DFT results

Q: What does r2SCAN meta-GGA give for a dilute Se solute in Ti2V2C3 [C2/m]?
A: The ΔH$_{sol}$(Se on C site) is 1.69 eV, the C-site substitutional solution enthalpy of Se at solute saturation is 3.75 eV and the relaxation volume of Se on the C site is 14.2 Å^3.